| Formula | Symmetry | Theory | Result |
|---|---|---|---|
| RhZr3Sc3Te2 | P-62m | r2SCAN | plasma frequency 2.72 eV; rms Fermi velocity 2.74 ×10⁵ m/s; resistivity times mean free path 21.7 ×10⁻¹⁶ Ω m²; lowest plasma frequency 1.24 eV; highest plasma frequency 4.36 eV; resistivity times mean free path along best axis 9.10 ×10⁻¹⁶ Ω m² |
| HfSc2YN4 | P2/m | r2SCAN | plasma frequency 4.99 eV; rms Fermi velocity 8.81 ×10⁵ m/s; resistivity times mean free path 17.5 ×10⁻¹⁶ Ω m²; lowest plasma frequency 4.85 eV; highest plasma frequency 5.07 eV; resistivity times mean free path along best axis 16.8 ×10⁻¹⁶ Ω m² |
| CuPd4Nb | C2/m | r2SCAN | plasma frequency 3.75 eV; rms Fermi velocity 4.08 ×10⁵ m/s; resistivity times mean free path 15.1 ×10⁻¹⁶ Ω m²; lowest plasma frequency 3.39 eV; highest plasma frequency 3.96 eV; resistivity times mean free path along best axis 13.0 ×10⁻¹⁶ Ω m² |
| Al4CuLa | Cmcm | r2SCAN | plasma frequency 4.12 eV; rms Fermi velocity 6.63 ×10⁵ m/s; resistivity times mean free path 21.2 ×10⁻¹⁶ Ω m²; lowest plasma frequency 3.60 eV; highest plasma frequency 4.56 eV; resistivity times mean free path along best axis 17.4 ×10⁻¹⁶ Ω m² |
| Pt2RhRuLa8 | P2/m | r2SCAN | plasma frequency 2.49 eV; rms Fermi velocity 3.17 ×10⁵ m/s; resistivity times mean free path 26.8 ×10⁻¹⁶ Ω m²; lowest plasma frequency 2.08 eV; highest plasma frequency 3.05 eV; resistivity times mean free path along best axis 18.2 ×10⁻¹⁶ Ω m² |
| In5NbZr6 | Cmmm | r2SCAN | plasma frequency 2.59 eV; rms Fermi velocity 3.01 ×10⁵ m/s; resistivity times mean free path 23.9 ×10⁻¹⁶ Ω m²; lowest plasma frequency 2.21 eV; highest plasma frequency 2.82 eV; resistivity times mean free path along best axis 19.9 ×10⁻¹⁶ Ω m² |
| NpULiSe4 | Imma | r2SCAN+rVV10 | plasma frequency 0.65 eV; rms Fermi velocity 1.64 ×10⁵ m/s; resistivity times mean free path 223 ×10⁻¹⁶ Ω m²; lowest plasma frequency 0.61 eV; highest plasma frequency 0.68 eV; resistivity times mean free path along best axis 183 ×10⁻¹⁶ Ω m² |
| Mg8PdSn2 | Immm | r2SCAN | plasma frequency 4.37 eV; rms Fermi velocity 7.35 ×10⁵ m/s; resistivity times mean free path 20.1 ×10⁻¹⁶ Ω m²; lowest plasma frequency 3.65 eV; highest plasma frequency 5.20 eV; resistivity times mean free path along best axis 15.2 ×10⁻¹⁶ Ω m² |
| Sn2AgPtSr2 | Pmc21 | r2SCAN | plasma frequency 3.22 eV; rms Fermi velocity 4.61 ×10⁵ m/s; resistivity times mean free path 24.0 ×10⁻¹⁶ Ω m²; lowest plasma frequency 2.56 eV; highest plasma frequency 3.95 eV; resistivity times mean free path along best axis 15.8 ×10⁻¹⁶ Ω m² |
| Ti7In3 | C2/m | r2SCAN | plasma frequency 1.58 eV; rms Fermi velocity 1.74 ×10⁵ m/s; resistivity times mean free path 35.8 ×10⁻¹⁶ Ω m²; lowest plasma frequency 1.36 eV; highest plasma frequency 1.77 eV; resistivity times mean free path along best axis 29.1 ×10⁻¹⁶ Ω m² |
| K2LiCrSe4 | Fddd | r2SCAN+rVV10 | plasma frequency 0.91 eV; rms Fermi velocity 1.77 ×10⁵ m/s; resistivity times mean free path 112 ×10⁻¹⁶ Ω m²; lowest plasma frequency 0.34 eV; highest plasma frequency 1.32 eV; resistivity times mean free path along best axis 52.6 ×10⁻¹⁶ Ω m² |
| Pd5Sb | C2/m | r2SCAN | plasma frequency 4.81 eV; rms Fermi velocity 5.33 ×10⁵ m/s; resistivity times mean free path 11.9 ×10⁻¹⁶ Ω m²; lowest plasma frequency 4.38 eV; highest plasma frequency 5.28 eV; resistivity times mean free path along best axis 10.1 ×10⁻¹⁶ Ω m² |
| Ca2Mg3Au4 | P21/c | r2SCAN | plasma frequency 4.05 eV; rms Fermi velocity 5.93 ×10⁵ m/s; resistivity times mean free path 18.9 ×10⁻¹⁶ Ω m²; lowest plasma frequency 3.64 eV; highest plasma frequency 4.28 eV; resistivity times mean free path along best axis 16.7 ×10⁻¹⁶ Ω m² |
| CrMnSr2O6 | Fm-3m | r2SCAN+U | plasma frequency 1.18 eV; rms Fermi velocity 1.73 ×10⁵ m/s; resistivity times mean free path 65.7 ×10⁻¹⁶ Ω m²; spin polarisation of current -100 % |
| HfGa | I41/amd | r2SCAN | plasma frequency 3.56 eV; rms Fermi velocity 4.79 ×10⁵ m/s; resistivity times mean free path 19.0 ×10⁻¹⁶ Ω m²; lowest plasma frequency 2.50 eV; highest plasma frequency 3.98 eV; resistivity times mean free path along best axis 15.0 ×10⁻¹⁶ Ω m² |
| GaFe6Ge | P4/mmm | r2SCAN | plasma frequency 4.25 eV; rms Fermi velocity 4.27 ×10⁵ m/s; resistivity times mean free path 12.8 ×10⁻¹⁶ Ω m²; lowest plasma frequency 4.17 eV; highest plasma frequency 4.29 eV; resistivity times mean free path along best axis 12.4 ×10⁻¹⁶ Ω m² |
| ordered Mg1.5Zn0.5Pt | Cmmm | r2SCAN | plasma frequency 6.83 eV; rms Fermi velocity 9.78 ×10⁵ m/s; resistivity times mean free path 10.7 ×10⁻¹⁶ Ω m²; lowest plasma frequency 6.58 eV; highest plasma frequency 7.00 eV; resistivity times mean free path along best axis 10.2 ×10⁻¹⁶ Ω m² |
| Au2Mg4Ge | R-3m | r2SCAN | plasma frequency 5.53 eV; rms Fermi velocity 9.20 ×10⁵ m/s; resistivity times mean free path 15.2 ×10⁻¹⁶ Ω m²; lowest plasma frequency 5.24 eV; highest plasma frequency 5.67 eV; resistivity times mean free path along best axis 14.6 ×10⁻¹⁶ Ω m² |
| SnAg2Ca8 | C2/m | r2SCAN | plasma frequency 2.27 eV; rms Fermi velocity 3.37 ×10⁵ m/s; resistivity times mean free path 34.8 ×10⁻¹⁶ Ω m²; lowest plasma frequency 1.92 eV; highest plasma frequency 2.43 eV; resistivity times mean free path along best axis 30.6 ×10⁻¹⁶ Ω m² |
| AlMo6Si | Pm-3 | r2SCAN | plasma frequency 5.15 eV; rms Fermi velocity 5.62 ×10⁵ m/s; resistivity times mean free path 10.7 ×10⁻¹⁶ Ω m² |
| TlSrRb2Sb2 | Pmc21 | r2SCAN+rVV10 | plasma frequency 2.27 eV; rms Fermi velocity 6.93 ×10⁵ m/s; resistivity times mean free path 73.4 ×10⁻¹⁶ Ω m²; lowest plasma frequency 0.26 eV; highest plasma frequency 3.89 eV; resistivity times mean free path along best axis 25.8 ×10⁻¹⁶ Ω m² |
| Zn5VZr6 | Cmmm | r2SCAN | plasma frequency 1.59 eV; rms Fermi velocity 1.78 ×10⁵ m/s; resistivity times mean free path 36.9 ×10⁻¹⁶ Ω m²; lowest plasma frequency 1.46 eV; highest plasma frequency 1.74 eV; resistivity times mean free path along best axis 31.7 ×10⁻¹⁶ Ω m² |
| Al2Pd3Mg2 | R-3m | r2SCAN | plasma frequency 5.61 eV; rms Fermi velocity 8.64 ×10⁵ m/s; resistivity times mean free path 13.9 ×10⁻¹⁶ Ω m²; lowest plasma frequency 4.89 eV; highest plasma frequency 5.94 eV; resistivity times mean free path along best axis 12.8 ×10⁻¹⁶ Ω m² |
| Al3Hf2Ge3 | P-4m2 | r2SCAN | plasma frequency 4.66 eV; rms Fermi velocity 5.87 ×10⁵ m/s; resistivity times mean free path 14.5 ×10⁻¹⁶ Ω m²; lowest plasma frequency 4.48 eV; highest plasma frequency 4.75 eV; resistivity times mean free path along best axis 13.9 ×10⁻¹⁶ Ω m² |
| FeUSi | Pnma | r2SCAN | plasma frequency 2.49 eV; rms Fermi velocity 2.38 ×10⁵ m/s; resistivity times mean free path 21.3 ×10⁻¹⁶ Ω m²; lowest plasma frequency 2.21 eV; highest plasma frequency 2.65 eV; resistivity times mean free path along best axis 19.7 ×10⁻¹⁶ Ω m² |
| MgPd2Zn2 | P4/mbm | r2SCAN | plasma frequency 6.20 eV; rms Fermi velocity 8.14 ×10⁵ m/s; resistivity times mean free path 11.8 ×10⁻¹⁶ Ω m²; lowest plasma frequency 5.48 eV; highest plasma frequency 6.53 eV; resistivity times mean free path along best axis 11.8 ×10⁻¹⁶ Ω m² |
| Ga2AuNb3 | Cmmm | r2SCAN | plasma frequency 4.79 eV; rms Fermi velocity 6.47 ×10⁵ m/s; resistivity times mean free path 14.8 ×10⁻¹⁶ Ω m²; lowest plasma frequency 3.06 eV; highest plasma frequency 5.75 eV; resistivity times mean free path along best axis 11.1 ×10⁻¹⁶ Ω m² |
| Ti4Mo2C3P3 | C2/c | r2SCAN | plasma frequency 2.78 eV; rms Fermi velocity 3.29 ×10⁵ m/s; resistivity times mean free path 23.2 ×10⁻¹⁶ Ω m²; lowest plasma frequency 2.47 eV; highest plasma frequency 3.00 eV; resistivity times mean free path along best axis 20.6 ×10⁻¹⁶ Ω m² |
| ErNi4B | P6/mmm | r2SCAN | plasma frequency 3.70 eV; rms Fermi velocity 4.16 ×10⁵ m/s; resistivity times mean free path 15.6 ×10⁻¹⁶ Ω m²; lowest plasma frequency 2.89 eV; highest plasma frequency 4.95 eV; resistivity times mean free path along best axis 9.12 ×10⁻¹⁶ Ω m² |
| Sc6Si2TeSe3 | C2/m | r2SCAN | plasma frequency 3.34 eV; rms Fermi velocity 5.35 ×10⁵ m/s; resistivity times mean free path 24.2 ×10⁻¹⁶ Ω m²; lowest plasma frequency 2.64 eV; highest plasma frequency 3.77 eV; resistivity times mean free path along best axis 19.0 ×10⁻¹⁶ Ω m² |
| Ga2YSb | P4/mmm | r2SCAN | plasma frequency 5.49 eV; rms Fermi velocity 9.31 ×10⁵ m/s; resistivity times mean free path 15.8 ×10⁻¹⁶ Ω m²; lowest plasma frequency 5.42 eV; highest plasma frequency 5.63 eV; resistivity times mean free path along best axis 14.9 ×10⁻¹⁶ Ω m² |
| Ca2Ag2Ge | C2/c | r2SCAN | plasma frequency 2.06 eV; rms Fermi velocity 4.40 ×10⁵ m/s; resistivity times mean free path 53.7 ×10⁻¹⁶ Ω m²; lowest plasma frequency 1.56 eV; highest plasma frequency 2.43 eV; resistivity times mean free path along best axis 42.5 ×10⁻¹⁶ Ω m² |